r²SCAN on HSE06 geometries run on zinc-blende gallium arsenide, H interstitial paired with a B-for-Ga substitution (H_{i}–B_{Ga}), charge 0, spin 1/2, about C3v symmetry, nucleus: As with 1 H at 2.02 Å and 3 Ga at 2.42 to 2.43 Å, with the most spin finished: ⁷⁵As NQCC = 90.9 MHz, Voronoi spin population of the atom = 0.512 electrons
B2GP-PLYP-D3(BJ)//ωB97X-D3(BJ) run on gaseous V(vinyl)4, name: tetravinylvanadium (remark: not checked against measurements) finished: VIE = 6.79 eV, IE_ad (rearranged cation structure) = 4.96 eV, vertical electron affinity = 1.37 eV, EA_adiab = 1.84 eV, anion vertical electron detachment energy (VEDE) = 2.13 eV
DD-PBE0 on HSE06 geometries run on alpha-gallium nitride, Zn-for-Ga substitution paired with a Fe-for-Ga substitution (Zn_{Ga}–Fe_{Ga}), charge -1, spin 5/2, about Cs symmetry, nucleus: Zn with 4 N at 2.02 to 2.03 Å, part of the defect, 3.17 Å from the atom with the most spin (remark: the isotropic part lacks core polarization) finished: isotropic part of the zinc-67 hyperfine coupling = 1.03 MHz, Zn-67 anisotropic HFCC A_dip (A∥ = A_iso + 2A_dip) = 0.36 MHz
DFT (PBEsol) run on W [Im-3m], adsorbed atomic C on the (110) surface, unreconstructed, with the step along [1-11], on the vicinal (5 4 -1) surface with terraces 11.6 Å wide, one C per 8.2 Å of step, with C at the step, bonded to 1 W of the step's edge and 2 W of the terrace (remark: not checked against measurements) finished: energy relative to the most stable terrace site = 0.27 eV
optB88-vdW//rev-vdW-DF2 run on reaction Ru(cyclo[C(CHCH3)CHCHCHCH])* → Ru* + cyclo[C(CHCH3)CHCHCHCH]* on Ru/Si-terminated CsCl-type RuSi(110) precovered with 12.3 Si per nm², surface cell area 0.97 nm² (remark: the same calculation in rev-vdW-DF2 missed its lab check on clean surfaces' barriers; the surface itself rearranges) finished: reaction barrier measured from the adsorbed reactant = 1.50 eV, activation energy of the reverse reaction from the separately adsorbed products = 1.48 eV, coverage-induced shift of the transition-state energy from its clean-surface value, both relative to the gas phase = -1.20 eV
r²SCAN with HSE06 band edges run on zircon-type ZrSiO4, W-for-Si substitution (W_{Si}) (remark: spin-orbit coupling matters here, and is left out; less sure for a partly filled d or f shell; the host's gap may be too narrow) finished: trap level E_t − E_v (2+/+) = 3.43 eV, trap depth E_c − E_t (2+/+) = 3.02 eV, trap level E_t − E_v (+/0) = 4.36 eV, trap depth E_c − E_t (+/0) = 2.08 eV, trap level E_t − E_v (0/-) = 5.47 eV, trap depth E_c − E_t (0/-) = 0.97 eV
DFT (r2SCAN) run on cubic yttria, Ru_{i} diffusion, path: the lowest for long-range travel, charge +1 (remark: a change of spin could lower the barrier; the supercell may bias an open shell's anisotropy; a doubtful electronic state; not checked against measurements) finished: activation energy for migration under hydrostatic strain, volume change -1.5% = 2.381 eV, activation energy for migration under hydrostatic strain, volume change +1.5% = 2.254 eV, migration energy at -1% strain under uniaxial stress along [110], most favorable orientation = 2.302 eV, migration energy at +1% strain under uniaxial stress along [110], most favorable orientation = 2.294 eV
r²SCAN on r²SCAN+rVV10 geometries run on bare TiN (100) substrate, C atom (bonded to 3 H and Zn; one of 2 alike) of intact adsorbed ZnMe2, adsorbate coverage of 0.86 per nm² finished: Bader charge on C in the ground state = -0.38 e
hybrid DFT (HSE06) run on wurtzite AlN [P63mc], Zn on Al's site next to a vacancy of Al, charge 0, spin 1, about Cs symmetry, nucleus: N with 2 Al at 1.85 Å and 1 Zn at 1.98 Å, 3.51 Å from the atom with the most spin (remark: the ground state is unsure; may be spin-contaminated) finished: ¹⁴N principal hyperfine coupling constant (smallest in magnitude) = 6.99 MHz, intermediate-magnitude principal value of the ¹⁴N hyperfine tensor = 7.30 MHz, A(¹⁴N) principal value (largest in magnitude) = -45.8 MHz, part of the ¹⁴N hyperfine constant a_iso due to core-electron spin polarization = 17.4 MHz
r²SCAN on r²SCAN+rVV10 geometries run on bare θ-TaN(0001), ending in Ta, Cl atom (bonded to 3 Ta of the surface; one of 3 alike) of reacted MoCl5 (split into Cl2Mo (on Ta) and 3 × Cl (on Ta)), adsorbate coverage of 1.12 per nm² (remark: the surface is metastable, as it has a lower form; other products may be lower) finished: Bader charge on Cl in the ground state = -0.66 e, Bader charge on core-ionised Cl, counting the hole's positive charge = -0.13 e, adsorbate's uptake of Bader electrons in response to core ionisation (overstates the charge transfer) = 0.54, highest minus lowest initial-state Cl 2p3/2 core-level shift (CLS) among like atoms = 0.16 eV
PBEsol ΔSCF on r²SCAN geometries run on TaN(001)/m-HfO2(001)/TaN(001) stack, Ta atom (bonded to 5 N at 1.97 to 2.53 Å; 2.0 Å from the defect's centre; in the electrode's outer plane) at an O vacancy (2.0 Å into the monoclinic HfO2(001) from the electrode's outer plane) in a stack (remark: atoms' shifts narrowly missed their lab check; one small model of the interface; the stack has a lower, rebuilt form; atoms move off their sites) finished: Ta 4f binding energy relative to gas-phase TaF5 (solid referenced to the Fermi level, gas to the vacuum level) = -11.20 eV, Ta 4f BE shift vs. the mean BE inside the defect-free electrode = 0.30 eV, initial-state Ta 4f CLS vs. the mean electrode-interior line without the defect = 0.29 eV, final-state (FS) part of the tantalum 4f photoemission shift from the average line inside the electrode before the defect is introduced = 0.01 eV
r²SCAN+rVV10 run on α-cristobalite SiO2(101) with 4.9 single silanols per nm², band of the bend of OH bonded to Hf and Si (mixed with the bend of OH bonded to Hf; Hf-O stretch of OH bonded to Hf; the lower in wavenumber of 2 such; 2 modes per cell) at the reacting site before the step Hf-O-H* + SiMe3(NMe2) → Hf-O-SiMe3* + HNMe2 (earlier: HfCl4 binds at O-H and loses Cl as HCl, then H2O replaces the grafted group's Cl with OH, releasing HCl (three times)), 1.6 nm² cell (remark: less sure, as it couples to atoms that were held) finished: weight of the assigned motion in the band = 41 %
rev-vdW-DF2//r²SCAN+rVV10 run on clean Si(001)-(2×1) under +3.0% biaxial strain, reaction S (adatom) + Si (top layer) → S (top layer) + Si (adatom) (an adatom's exchange into the top layer), 2.51 nm² surface cell (remark: not checked against measurements; a bare dimer is flat rather than buckled in some state; a lower path may exist; a structure isn't fully relaxed; on this stretched face a flat dimer may be lower) finished: activation barrier relative to an intermediate = 1.96 eV, reverse activation energy = 0.88 eV
PBEsol ΔSCF on r²SCAN geometries run on MgO [Fm-3m], F on O's site next to N on O's site, charge 0, atom: F with 6 Mg at 2.14 to 2.28 Å, part of the defect (remark: such values missed their lab check, which had only other elements) finished: F 1s BE shift referenced to the fluorine-on-oxygen defect with charge +1 = -0.54 eV
ωB97M-V/SMD//B3LYP-D4 run on second intermediate of Si–N bond scission in SiF3–NHSiH3 (silicon nitride cluster model) by F⁻ in aqueous solution, 6 further explicit waters, etchant at 1 mol/L, associative path; at this point: adduct finished: Wiberg bond order between the central Si and the leaving N = 0.59, intrinsic atomic orbital partial charge on the central silicon atom = 1.94 e, partial charge on the leaving nitrogen from intrinsic atomic orbital analysis = -1.16 e, Si–O Wiberg index for the newly created bond = 0.39
DFT (r2SCAN) run on cobalt at the coincidence-lattice interface between the (111) face of Cu and the (110) face of Mo, most stable solute site, one solute atom every 1.11 nm², 10:8 match of surface cells, rotated 5.3°, Mo strained 0.3% and -1.7% in-plane (remark: an idealized interface, with no sites tried inside the Mo) finished: distance between the cobalt solute and its closest copper neighbor = 2.38 Å, distance between the cobalt solute and its closest molybdenum neighbor = 2.57 Å, atoms-in-molecules (AIM) charge of the Co solute atom = 0.03 e, Hirshfeld magnetic moment of the Co solute = 1.73 Bohr magnetons, Co solute Voronoi volume = 12.2 Å^3
DFT (r2SCAN) run on initially bare amorphous HfO2, then modified (O replaced by 2 Cl: 5.0 per nm²), recoil ejection of HfCl3 from the surface, kick along the outward normal to the group HfCl3 as a whole, which has 1 Hf-O and 2 Hf-Cl bonds to the surface and whose Hf lies 1.94 Å below the highest atom, 1.19 nm² cell at 0 K (remark: a learned potential made the glass) finished: length of the Hf-O bond anchoring it to the surface prior to recoil = 2.24 Å, mean Hf–Cl anchoring bond length, pre-kick = 2.67 Å, mean hafnium-chlorine bond length within the group before the kick = 2.32 Å, total Bader charge of the group before recoil = 0.63 e, net Bader charge of the kicked hafnium atom prior to recoil = 2.38 e, mean Bader charge on the bonded Cl neighbors before the kick = -0.67 e
rev-vdW-DF2 run on SeOF2 (solid), molecular crystal, space group Pca21, 4 formula units per primitive cell (remark: this method missed its lab check on differences between like compounds; the crystal's bond lengths may be wrong, to judge by measurements) finished: Δ_subE_ZPE = -3.0 kJ mol⁻¹
hybrid DFT (HSE06) run on tetragonal GaAlSb2 [P-4m2], Mo-for-Ga substitution (Mo_{Ga}), ordered alloy finished: highest stable charge state = 1 e, lowest stable charge state q = -1 e
DFT (PBEsol) run on amorphous InGaZnO4 with 6.9 OH per nm², band of the antisymmetric deformation of CH3 bonded to N (4 modes per cell) at the reacting site before the step O-H* + O-SiMe2(NMe2)* → (O)2SiMe2* + HNMe2 (earlier: SiMe2(NMe2)2 binds at O-H and loses NMe2 as HNMe2), 1.2 nm² cell (remark: such values missed their lab check in r2SCAN+rVV10; one small patch, and a learned potential made the glass) finished: mean harmonic wavenumber weighted by IR intensity = 1417 cm-1
ωB97M-V/SMD//B3LYP-D4 run on the second intermediate in the aqueous cleavage of the Si-Si bond of SiH2(SiH3)-SiH3 (a cluster model of silicon) by OH⁻, 6 further explicit waters, etchant at 1 mol/L, associative path; at this point: with the bond broken and a new group on the center finished: intrinsic atomic orbital partial charge on the central silicon atom = 0.84 e, partial charge on the leaving silicon from intrinsic atomic orbital analysis = -0.21 e, Si–O Wiberg index for the newly created bond = 0.75
hybrid DFT (HSE06) run on rutile titanium dioxide, vacancy on the Ti sublattice (V_{Ti}), N↑ − N↓ equivalent to 1 μB at q = -1 and 0 μB at q = -2, higher-lying local minimum at q = -2 (remark: one charge is never the lowest (negative U); depends on the cell's size) finished: ΔQ in the one-dimensional configuration coordinate diagram (-1/-2) = 3.43 amu^½ Å, maximum atomic displacement between charge states -1 and -2 = 0.22 Å
transition-state theory with Eckart tunneling on PW6B95-D3(BJ)//ωB97X-D3(BJ) run on oxidative addition Co(CH2CHCH2)(CO)2(g) + CH3OH(g) → CoH(CH2CHCH2)(CH3O)(CO)2(g) (remark: the same calculation in ωB97M-V missed its lab check on rates; may be far slower at low pressure) finished: log10 rate constant (cm3 molecule-1 s-1, 100 °C, high-P limit) = -34.9, log10 rate constant (cm3 molecule-1 s-1, 200 °C, high-P limit) = -30.7, log10 rate constant (cm3 molecule-1 s-1, 300 °C, high-P limit) = -27.9, log10 rate constant (cm3 molecule-1 s-1, 400 °C, high-P limit) = -25.9
DFT (r2SCAN) run on Au at the coincidence interface of Mo(110) with TiN(001), one solute atom per 0.84 nm², matched at 12:10 surface cells, rotated by 26.2°, TiN strained by -1.9% and -4.1% (remark: not checked against measurements; an idealized interface, with no sites tried inside the TiN; the fracture surfaces are metastable) finished: surface segregation energy E_seg^surf relative to substitution in bulk Mo, solute on the Mo fracture surface (negative if bound) = -2.46 eV
ωB97X-D3(BJ) run on an intermediate of the gas-phase ligand exchange Ni(acac)2 + AlH(CH3)2 → NiH(acac) + Al(acac)(CH3)2, triplet, with both the old and the new bonds; acac: acetylacetonate finished: Ni···Al separation in the additional bonding contact between the reactants = 2.69 Å, Mayer bond index of the additional Ni–Al bond joining the two reactants = 0.23, overall charge on the first reactant's atoms by Hirshfeld (stockholder) partitioning = 0.12 e, net spin population on the first reactant fragment = 1.92
hybrid DFT (HSE06) run on HZO [Pc], C-for-O substitution paired with a C-for-O substitution (C_{O}–C_{O}), polar orthorhombic phase, Hf and Zr in alternate (001) planes, charge +1, spin 1/2, on the O site with 2 Hf and 2 Zr at a mean 2.19 Å and the O site with 2 Hf and 2 Zr at a mean 2.19 Å, about C1 symmetry, nucleus: Hf with 7 O at 2.05 to 2.26 Å, 4.72 Å from the atom with the most spin (remark: hardly checked against measurements for such a metal; this charge is never the stable one; the isotropic part lacks core polarization) finished: ¹⁷⁷Hf principal hyperfine coupling constant (smallest in magnitude) = 9.47 MHz, hafnium-177 hyperfine interaction tensor eigenvalue with the middle absolute value = 9.61 MHz, largest-magnitude principal value of the ¹⁷⁷Hf hyperfine tensor = 11.6 MHz
DFT (r2SCAN) run on amorphous Ga-Zn oxide (Ga:Zn = 1:5), Zn atom (bonded to 4 O; 3.82 Å from the defect) at interstitial H (charge -1; as a hydroxyl; nearest metals Zn at 2.3 Å, Zn at 2.5 Å, Zn at 2.8 Å, Zn at 3.0 Å and Zn at 3.4 Å) (remark: such values missed their lab check; a learned potential made the glass; metals trap two of the electrons, and in HSE06 such forms are almost never as stable as charge +1; includes a lasting rearrangement of the glass) finished: zinc-67 quadrupolar coupling C_Q = -18.6 MHz, quadrupole asymmetry parameter η = 0.74
ωB97M-V/SMD//B3LYP-D4 run on wet-etch Hf-N bond cleavage of Hf(NH2)3-NHHf(NH2)3 by aqueous H3PO4 (cluster model of a nitrogen-rich nitride of Hf), 3 additional explicit water molecules, 1 M etchant, pathway in which the metal first binds the incoming group (remark: this method missed its lab check; the metal has fewer neighbors than in many solids, so may react far more easily than its film; the metal may hold too few waters; ωB97M-V's barriers on metals are below measured ones; forms with a further bridge, which can be much lower, were left out) finished: ΔE‡_elec(gas) contribution to ΔG‡ (25 °C) = 63.0 kJ mol⁻¹, implicit solvation term in ΔG‡ (25 °C) = 17.7 kJ mol⁻¹, contribution of the zero-point energy change to the free energy of activation at 25 °C = -8.7 kJ mol⁻¹, ΔH‡_thermal (25 °C, excl. ZPE) = -3.0 kJ mol⁻¹, entropic barrier −TΔS‡ at 25 °C = 7.6 kJ mol⁻¹
PBE0-D3(BJ)/SMD//B3LYP-D4 run on NH2O⁻-induced Ge–Ge cleavage of GeH(OH)2-GeH3 in water (cluster model for Ge), associative attack at 1 molar etchant, with 3 more water molecules included explicitly (remark: this method missed its lab check; no saddle was found, so a constrained structure stands in for it) finished: ΔG of TS1 for Ge-O bond formation at 25 °C with respect to the separate reactants = 18.7 kJ mol⁻¹
TASK on r²SCAN geometries run on BAs:S (F-43m, N_S = 5.7×10²⁰ cm⁻³, 1.56% of As sites), neutral dopants arranged periodically, fixed undoped r2SCAN cell, without spin-orbit interaction (remark: the same calculation in HSE06 missed its lab check) finished: Fermi energy referenced to the VBM = 1.725 eV, optical effective mass of electrons m*_opt = 0.330 mₑ, ħω_p = 1.54 eV
HSE06 ΔSCF on r²SCAN+rVV10 geometries run on chlorine-passivated Si0.5Ge0.5(100)-2×1 surface (one Cl on each dimer atom), O atom (bonded to 2 Si of the surface; O-surface Si 1.62 to 1.63 Å) of reacted O3 (split into 2 × O (on Si) and O (on Ge and Si)), adsorbate coverage of 0.82 per nm² (remark: one random arrangement of the alloy; other products may be lower) finished: O 1s binding energy (referenced to the vacuum level of the adsorbate-free surface, calibrated to one measured line) = 537.07 eV
rev-vdW-DF2 on r²SCAN+rVV10 geometries run on non-crystalline TiSi2O6, one Kr atom, at one cell's bottleneck, in a ring of 3 Ti, 4 Si and 7 O atoms, centred 2.19 Å from the nearest atom of the undisturbed glass, closest contact Kr to O 2.66 Å (remark: not checked against measurements; a learned potential made the glass) finished: permeation activation energy E_P (maximum along the most favorable pathway through the glass, measured from the free gas) = 2.18 eV